Computed values

crystal, space group, system, theory, remark, result
reaction ScCl3(g) + 7/2 Si2Cl6(g) → ScSi(s) + 6 SiCl4(g), -, -, ωB97M(2) with measured sublimation enthalpies and rev-vdW-DF2's formation energy of the solid, the same calculation in ωB97M-V missed its lab check, ΔH_298K for the reaction -0.63 eV
reaction Rh(CH2CHCH2)(CO)2* → Rh(CH2CHCH2)(CO)* + CO* on Al/Rh-terminated RhAl(110) precovered with 4.0 C2H5 per nm², -, supercell area of 1.01 nm², harmonic transition-state theory on RPBE//rev-vdW-DF2, "the layer rearranges into a higher form than its reference, and a lower one may exist; may be too fast, as any rise to the separated fragments isn't counted; the reactant is unbound in this method, so this means little", base-10 logarithm of the forward reaction rate constant in s⁻¹ at 200 °C 11.6; base-10 logarithm of the forward reaction rate constant in s⁻¹ at 300 °C 11.8; base-10 logarithm of the forward reaction rate constant in s⁻¹ at 400 °C 12.0
breakdown of SiH(CH3)3* into SiH(CH3)2* and CH3* on an Ir(111) surface carrying a preadsorbed Si layer of 7.8 atoms per nm², -, supercell area of 1.03 nm², r2SCAN+rVV10//rev-vdW-DF2, the same calculation in rev-vdW-DF2 missed its lab check on clean surfaces' barriers, "activation energy from the adsorbed reactant 1.09 eV; transition-state energy relative to the gas-phase reactant 0.66 eV; TS energy shift, covered minus clean surface, gas-referenced 0.21 eV"
"(10-10) surface of GaN, capped with one NH2 per top-layer Ga and one H per top-layer N, after uptake of 4.1 HF per nm²", -, "reaction HF(g) → HF(surface, split or whole), 0.99 nm² supercell", r2SCAN+rVV10, not checked against measurements, "avg. reaction energy, zero to current coverage -1.42 eV; mean differential reaction energy over the coverage step from 2.0 per nm² to this coverage -1.37 eV"
beta-Ga2O3, C2/m, "Nb on Ga's site, on the Ga site with 6 O neighbours at a mean 2.00 Å, net spin 0 μB at charge +2 and 1 μB at charge +1", r²SCAN, the host also self-traps holes; such values missed their lab check, emission bandwidth at 0 K for hole capture by a center of charge +1 0.53 eV
amorphous In-Zn oxide (In:Zn = 1:5), -, "In atom (bonded to 5 O at 2.13 to 2.23 Å), defect-free, quenched sample 4", r²SCAN, "such values missed their lab check, which had only other elements; a learned potential made the glass; the sign means little, as η is near 1", ¹¹⁵In NMR quadrupolar coupling parameter C_Q -128 MHz; quadrupolar asymmetry parameter η_Q 0.98
"2H-MoTe2:As (P63/mmc, [As] = 4.1×10²⁰ cm⁻³, 1.56% of Te sites)", -, "layered crystal in bulk form, neutral dopant superlattice, r2SCAN+rVV10 cell parameters of the undoped host, SOC excluded", LAK on r2SCAN+rVV10 geometries, not checked against measurements, projection of the CBM state onto As 0.2 %; exchange splitting of the conduction band minimum (minority minus majority spin) 0.012 eV
gaseous BH3(SMe2), -, name: (dimethyl sulfide)trihydridoboron, binary-encounter-Bethe (BEB) theory on Hartree-Fock orbitals with an ωB97M-V threshold, this method missed its lab check, σ_max (total electron-impact ionization) 12.2 Å²
F on O's site in amorphous Ga-Zn oxide (Ga:Zn = 1:2), -, -, HSE06 (relaxed in HSE06), a learned potential made the glass; not checked against measurements, "standard deviation over sites of the Fermi level, counted upwards from the conduction band minimum, at which the ion takes two electrons and parts into a neutral O vacancy and a distant ion (charge +1) 0.24 eV"
polar orthorhombic (Pca21) ZrO2 with Ce on 6.25% of the cation sites, -, "(001) film at +2% biaxial strain, one quasi-random Zr30Ce2O64 cell, uniform polarization reversal with oxygen crossing the cation planes, through Pbcm", r2SCAN+rVV10, -, average anion displacement relative to the cations 0.756 angstrom; Z* of an anion averaged over its travel -2.09 e
amorphous In-Ga mixed oxide with a molar In-to-Ga ratio of 3:1, -, "O atom (bonded to 2 In and 2 Ga; 3.93 Å from the defect) at an O vacancy (charge 0; the missing O was bonded to 4 In; nearest metals In at 1.8 Å, In at 2.0 Å, In at 2.4 Å, In at 2.6 Å and In at 3.3 Å)", r²SCAN, such values missed their lab check; a learned potential made the glass; it may ionize in a larger cell, oxygen-17 quadrupolar coupling C_Q 3.17 MHz; quadrupolar asymmetry parameter η_Q 0.49
h-BN, -, "B_N–N_B complex, at the measured lattice, charge -1, spin 1/2, about C1 symmetry, nucleus: B with 3 N at 1.41 to 1.43 Å, 2.37 Å from the atom with the most spin", PBEsol on HSE06 geometries, this charge is never the stable one, a_iso(¹¹B) 1.70 MHz; dipolar hyperfine coupling T of ¹¹B (A∥ = a_iso + 2T) 2.04 MHz; ¹¹B nuclear quadrupole coupling eQV_zz/h 3.46 MHz; spin-up minus spin-down electron count in the atom's Voronoi cell 0.033 electrons
the reaction IrCl(CO)* → IrCl* + CO* on Si-terminated IrSi(011) (axes b < a < c) precovered with 2.5 Cl per nm², -, 1.57 nm² cell, r2SCAN+rVV10//rev-vdW-DF2, this method puts whole depositions too far uphill; an adsorbed state may be short-lived, "reaction energy E_rxn, non-interacting separate adsorbates 0.57 eV"
HfSiO4, I41/amd, "F on O's site next to Si on Hf's site, charge +2, spin 1/2, about C1 symmetry, nucleus: Si with 4 O at 1.57 to 1.67 Å, 1.67 Å from the atom with the most spin", r2SCAN on HSE06 geometries, -, spin-up minus spin-down electron count in the atom's Voronoi cell -0.016 electrons
monoclinic HfO2, P2_1/c, "Ca_Hf–Ti_Hf complex, in the q = -2 charge state", r²SCAN, -, q_Bader(Hf) for one atom 3.1 Å from the defect center 2.64 e; q_Bader(O) for one atom 3.1 Å from the defect center -1.29 e; mean Bader charge on 2 O atoms at 3.2 Å from the defect centre -1.33 e; q_Bader(O) for one atom 3.6 Å from the defect center -1.34 e; q_Bader(O) for one atom 3.9 Å from the defect center -1.35 e; q_Bader(O) for one atom 4.1 Å from the defect center -1.34 e
HfB2, P6/mmm, "Mg diffusion by exchange with a vacancy, on the Hf sublattice, in a pair with one Hf vacancy", PBEsol on r2SCAN geometries, not checked against measurements; may not be converged with the cell's size, "E_b(solute–vacancy), with E_b > 0 for attraction -0.37 eV"